First-principles data

Compound	Space group	System	Functional	Largest shift of a host atom [Å]
2H-gallium phosphide	-	neutral H_{i}, 36-atom cell	DFT-PBEsol	0.481
Cd3BeS2Se2	Cmm2	neutral Be interstitial, 32-atom cell	DFT-r2SCAN	2.812
ordered Hf0.5Zr0.5O2	P-4m2, tetragonal	neutral Zr_{i}, under -1% of biaxial strain in the (001) plane, 24-atom cell	DFT-PBEsol	0.196
ordered GeS0.5Se1.5	C2, monoclinic	neutral Se_{i}, 48-atom cell	DFT-r2SCAN	1.113
GeBi2Sb2Te7	P-3m1, trigonal	neutral Te_{i}, 36-atom cell	rev-vdW-DF2	1.124
ordered Zn0.25Cd0.75Te	P-43m, cubic	neutral H_{i}, 32-atom cell	DFT (LDA)	0.560
AlIn4P4As	Cm, monoclinic	neutral As_{i}, 30-atom cell	DFT-PBEsol	1.105
MoHfN2	P-6m2, hexagonal	neutral H_{i}, 36-atom cell	DFT-PBEsol	0.067